crystal, space group, case, theory, remark, result
SiSn, "R3m, No. 160", "-1.5% biaxial strain in the (0001) plane, other dimensions held", PBEsol, doubtful, E(ε) − E(0) 5.199 meV per atom
Ga₂AlN₃, "P3m1, No. 156", -0.5% biaxial strain in the (0001) plane, MACE-MPA-0 (machine-learned potential), -, E(ε) − E(0) 0.717 meV per atom; half-trace of the in-plane stress tensor (compression negative) -2.040 GPa
NiFe, "Cm, No. 8", "+2% biaxial strain in the (001) plane, other dimensions held", PET-OMat-S (machine-learned potential), -, E(ε) − E(0) 9.913 meV per atom; half-trace of the in-plane stress tensor (compression negative) 6.796 GPa
chalcopyrite CuAlSe2, I-42d, "+3% biaxial strain in the (001) plane, other dimensions held", PBE, -, E(ε) − E(0) 15.13 meV per atom; half-trace of the in-plane stress tensor (compression negative) 3.607 GPa
Sn₃GeS₈, -, "isolated sheet, +3% uniaxial strain along a shortest lattice vector, other dimensions held", PBE, -, E(ε) − E(0) 7.134 meV per atom; uniaxial membrane stress (negative in compression) 1.877 N/m
YScN₂, "C2/m, No. 12", "+1.6% uniaxial strain along [100], other dimensions held", PBEsol, -, E(ε) − E(0) 3.550 meV per atom; uniaxial stress (tension positive) 5.758 GPa
Ge₅Si₃, "Pmm2, No. 25", +0.75% uniaxial strain along [100], Tersoff (force field), -, E(ε) − E(0) 0.556 meV per atom; uniaxial stress (tension positive) 1.097 GPa
BaLa₂ZrO₆, "P2₁/c, No. 14", "-3% uniaxial strain along [010], other dimensions held", PBEsol, -, E(ε) − E(0) 6.902 meV per atom; uniaxial stress (tension positive) -4.042 GPa